DFT results

Within ωB97M-V//ωB97X-D3(BJ), the gas-phase dissociation ZnCl(dmae)⁺ (rearranged) → Zn(dmae)⁺ + Cl (dmae: 2-dimethylaminoethoxo) (remark: not checked against measurements) is found to have a D(0 K) of 3.07 eV.

the gas-phase dissociation Ru(OAc)2⁺ → Ru(OAc) + OAc⁺ (rearranged) was studied in ωB97M-V//ωB97X-D3(BJ) (remark: not checked against measurements), where its D(0 K) equals 4.18 eV.

the gas-phase dissociation Hf(NMe2)3(OiPr)⁻ → Hf(NMe2)3 + OiPr⁻ was studied in ωB97M-V//ωB97X-D3(BJ) (remark: not checked against measurements; the ion is at best metastable), where its D(0 K) equals 3.01 eV.

the gas-phase dissociation SnMe3(NHtBu)⁺ → SnMe2(NHtBu) + CH3⁺ was studied in ωB97M-V//ωB97X-D3(BJ) (remark: not checked against measurements), where its D(0 K) equals 5.28 eV.

the gas-phase dissociation MoFCl⁻ → MoF⁻ + Cl was studied in ωB97M-V//ωB97X-D3(BJ) (remark: not checked against measurements; a ground state's spin is unsure), where its D(0 K) equals 5.06 eV.

the gas-phase dissociation AlMe2(SMe)⁺ → AlMe2 + SMe⁺ was studied in ωB97M-V//ωB97X-D3(BJ) (remark: not checked against measurements), where its D(0 K) equals 4.64 eV.

Within ωB97M-V//ωB97X-D3(BJ), the reaction SeO₂Cl⁺(g, rearranged) → SeO₂(g) + Cl⁺(g) (remark: not checked against measurements) is found to have a D(0 K) of 4.02 eV.

Within ωB97M-V//ωB97X-D3(BJ), the gas-phase dissociation GaEtCl⁺ → GaEt + Cl⁺ (remark: not checked against measurements) is found to have a D(0 K) of 9.13 eV.